DFT results

Calculations on the zirconium tin chloride ZrSnCl6 in P-31c, trigonal with r2SCAN+rVV10 yield a minimum Zr–Cl interatomic distance of 2.48 Å and a minimum Sn–Cl interatomic distance of 2.80 Å.